DFT results

Within r2SCAN meta-GGA, orthorhombic SrHg2O3 in Immm, orthorhombic is found to have a crystallographic density Dx of 9.358 g/cm^3, a mean nearest-neighbour distance of 2.328 Å, a cell parameter a of 3.421 Å, a unit-cell parameter b of 4.636 Å, a lattice parameter c of 12.01 Å and an average distance from the Hg site to its 5 nearest neighbors of 2.355 Å. trigonal Cd2ZnTe3 in P3m1, trigonal ((0001) in-plane biaxial strain of +1%) was studied in Stillinger-Weber (force field) (remark: without LO-TO splitting), where its ω_max(Γ) equals 259 cm⁻¹.